Crystal	System	Functional	Remark	Result
SiHOC(CH₃)(CHC(CH₃)(O))* → SiOC(CH₃)(CHC(CH₃)(O))* + H* on Mo(110)	-	r2SCAN+rVV10//rev-vdW-DF2	the same calculation in rev-vdW-DF2 missed its lab check	reaction barrier measured from the adsorbed reactant 0.40 eV
the reaction cyclo[CCH2CH2CH(O)CHCH2CH2CH]* → cyclo[CCH(O)CH2CH2CCHCH2CH2]* + H* on Ru(0001)	-	RPBE//rev-vdW-DF2	-	reaction barrier measured from the adsorbed reactant 0.34 eV
reaction Si(CH3)(OC(CF3)(CHC(CF3)(O)))* → hfac* + SiCH3* on Ir(111)	hfac: hexafluoroacetylacetonate	optB88-vdW//rev-vdW-DF2	the same calculation in rev-vdW-DF2 missed its lab check	reaction barrier measured from the adsorbed reactant 0.60 eV
dissociation of adsorbed CH₃NC(CH₃)(O)NCH₃ into adsorbed N,N'-dimethylacetamidinate and O on Cu(111)	Me-amd: N,N'-dimethylacetamidinate	optB88-vdW//rev-vdW-DF2	the same calculation in rev-vdW-DF2 missed its lab check	reaction barrier measured from the adsorbed reactant 0.19 eV
H atom transfer from adsorbed CH₂CN to the Si-terminated CoSi₂(111) surface, leaving CHCN*	-	r2SCAN+rVV10//rev-vdW-DF2	the same calculation in rev-vdW-DF2 missed its lab check	reaction barrier measured from the adsorbed reactant 1.15 eV
the reaction CH3CHCH* → CH3CCH* + H* on Al/Co-terminated CoAl(110)	-	rev-vdW-DF2	this method missed its lab check	reaction barrier measured from the adsorbed reactant 0.55 eV
the reaction Rh(cod)(Cp)* → Rh(Cp)* + cod* on Rh(111) precovered with 3.8 NH per nm²	1.57 nm² cell, cod: 1,5-cyclooctadiene	r2SCAN+rVV10//rev-vdW-DF2	the same calculation in rev-vdW-DF2 missed its lab check on clean surfaces' barriers; the energy of spin polarization is rev-vdW-DF2's; DFT didn't follow the whole path; the slab's lower magnetic state isn't used	reaction barrier measured from the adsorbed reactant 1.85 eV; apparent activation energy relative to the gas-phase reactant 0.62 eV
reaction CN* → C* + N* on Si-terminated tetragonal WSi2(112)	-	optB88-vdW//rev-vdW-DF2	the same calculation in rev-vdW-DF2 missed its lab check; a much lower path may exist	reaction barrier measured from the adsorbed reactant 2.12 eV
the reaction Al(Me-amd)(C2H5)* → Al(C2H5)* + Me-amd* on Al-terminated θ-CuAl2(001)	Me-amd: N,N'-dimethylacetamidinate	rev-vdW-DF2	this method missed its lab check; the saddle has no imaginary mode on a rigid slab; DFT didn't follow the whole path	reaction barrier measured from the adsorbed reactant 0.86 eV
transformation of surface-bound Mo(NH)I₂ into surface-bound Mo(HI)NI on the Mo/N-terminated (001) facet of β-phase Mo₂N	-	r2SCAN+rVV10//rev-vdW-DF2	the same calculation in rev-vdW-DF2 missed its lab check; the program warned about an electronic state; only an estimate, as no saddle converged; a reactant or product has no intact minimum	reaction barrier measured from the adsorbed reactant 2.72 eV
surface reaction Al(acac)(ads) → Al(ads) + acac(ads) on Ni(111)	acac: acetylacetonate	RPBE//rev-vdW-DF2	-	reaction barrier measured from the adsorbed reactant 2.91 eV
reaction Ni(iPr-amd)2* → Ni(CH3CH(CH2)NC(CH3)NCH(CH3)CH3)(iPr-amd)* + H* on Al/Ni-terminated NiAl(110)	iPr-amd: N,N'-diisopropylacetamidinate	rev-vdW-DF2	this method missed its lab check	reaction barrier measured from the adsorbed reactant 0.97 eV; apparent activation energy relative to the gas-phase reactant -1.10 eV
the reaction CH3CHCH* → CH3CCH* + H* on Si-terminated C49-TiSi2(021) (axes a < c < b)	-	RPBE//rev-vdW-DF2	-	reaction barrier measured from the adsorbed reactant 1.20 eV
fragmentation of adsorbed SiH₂N(CH₃)₂ into N(CH₃)₂ and SiH₂ adspecies on Si-terminated NbSi₂(101̄2)	-	r2SCAN+rVV10//rev-vdW-DF2	the same calculation in rev-vdW-DF2 missed its lab check; the barrier may be too low, as DFT didn't follow the whole path	reaction barrier measured from the adsorbed reactant 0.49 eV
reaction Si(CH3)3(N(C(CH3)(NCH(CH3)2))(CH(CH3)2))* → iPr-amd* + Si(CH3)3* on Co(0001)	iPr-amd: N,N'-diisopropylacetamidinate	RPBE//rev-vdW-DF2	the reactant is unbound in this method, so this means little	reaction barrier measured from the adsorbed reactant 3.07 eV
the reaction Al(CH3)2ClI* → Al(CH3)2I* + Cl* on Al-terminated γ-TiAl(110)	-	rev-vdW-DF2	this method missed its lab check; a lower path, on which other bonds change too, may exist; a reactant or product has no intact minimum; further bonds break past the saddle	reaction barrier measured from the adsorbed reactant 0.83 eV
Cl abstraction from SiClN(C(CH₃)(NCH₃))(CH₃)* by the Si-terminated NiSi₂(111) surface to give SiN(C(CH₃)(NCH₃))(CH₃)* and Cl*	-	rev-vdW-DF2	this method missed its lab check	reaction barrier measured from the adsorbed reactant 0.55 eV
CHCHCHCHCHC* → CHCHCH* + CHCHC* on N/Ti-terminated TiN(100)	-	optB88-vdW//rev-vdW-DF2	the same calculation in rev-vdW-DF2 missed its lab check; the saddle has no imaginary mode on a rigid slab	reaction barrier measured from the adsorbed reactant 1.88 eV